| Compound | Space group | System | Theory | Remark | Result |
|---|---|---|---|---|---|
| tetragonal AgZn2InS4 | I-42m | - | HSE06 hybrid DFT | - | calculated direct band gap 2.179 eV; harmonic average of the effective mass of holes over crystal directions 0.429 m₀ |
| orthorhombic YGaAlAs3 | C222_1 | on the lattice of InGaAlAs3 | HSE06 hybrid DFT | - | calculated direct band gap 1.870 eV |
| monoclinic Sr2ZnCd3Pb2Si2 | C2 | - | r2SCAN meta-GGA | - | DOS within ~0.2 eV of EF 0.387 states/eV per atom |
| SnHg3ZnTe5 | R3m | - | PBE0 | - | calculated bandgap 1.2 eV |
| tetragonal Co2HfSi2 | I4/mmm | +1.5% biaxial strain in the (100) plane, other dimensions held | HSE06 hybrid DFT | - | calculated bandgap 0.0 eV |
| tetragonal AgCd2InS4 | I-42m | - | r2SCAN meta-GGA | - | frequency of the lowest Γ-point optical mode (negative values denote imaginary frequencies) 42.09 1/cm; lattice contribution to the c-axis thermal conductivity at 300 K 3.112 W/mK |
| V3N2 | R-3c | on the lattice of Nb3N2 | r2SCAN meta-GGA | - | mean nearest-neighbour distance 2.148 angstrom; mean V-site bond distance (CN = 4) 2.166 angstrom |
| monoclinic wolframite scandium orthoniobate | - | - | HSE06 hybrid DFT | - | lattice constant a 4.807 angstrom; b 5.678 angstrom; lattice parameter c 5.082 angstrom; crystal density 4.834 g cm⁻³; mean nearest-neighbour distance 1.935 angstrom; β (conventional cell) 91.17 degrees |
| orthorhombic TiIrSi | Pnma | - | DFT (PBEsol) | without LO-TO splitting | ω_max(Γ) 458 1/cm |
| tetragonal Sn8CSi | I-4 | - | PET-OMAD-S (machine-learned potential) | without LO-TO splitting | ω_max(Γ) 498 1/cm |
| rhombohedral KZn2Cd2As3 | R-3m | - | HSE06 hybrid DFT | doubtful: it includes the strain energy of another functional's geometry | formation enthalpy -0.3 eV atom⁻¹ |
| cubic MgZrIrIn | F-43m | +3% biaxial strain in the (001) plane | DFT (PBEsol) | - | E_strain 10.49 meV atom⁻¹; average in-plane stress (tensile positive) 3.454 GPa |
| BeCuP | F-43m | - | r2SCAN meta-GGA | without LO-TO splitting | ω_max(Γ) 381 1/cm |
| GaAlIn2Sb4 | Cm | - | r2SCAN meta-GGA | - | harmonic average of the effective mass of holes over crystal directions 0.072 m₀ |
| ScFe4Au | F-43m | - | HSE06 hybrid DFT | - | DOS within ~0.2 eV of EF 0.415 states/eV per atom; electron spin polarization in an energy window around EF -23.38 %; largest on-site spin moment 3.006 μB |
| orthorhombic Ti2VSi3 | Amm2 | at 12 GPa | PET-OMat-S (machine-learned potential) | without LO-TO splitting | ω_max(Γ) 436 1/cm |